A Ga atom (bonded to 4 O; 2.21 Å from the defect) at an O vacancy holding one H (charge -1; as H on metal; the missing O was bonded to 3 In and 1 Ga; nearest metals Ga at 1.5 Å, Zn at 1.9 Å, Ga at 2.2 Å, Zn at 3.2 Å and Ga at 3.3 Å) in InGaZnO4 in the amorphous phase was studied in HSE06 on r2SCAN geometries (remark: such values missed their lab check; a learned potential made the glass; metals trap two of the electrons, and in HSE06 such forms are almost never as stable as charge +1), where its quadrupole interaction constant C_Q of the ⁷¹Ga nucleus equals 25.3 MHz.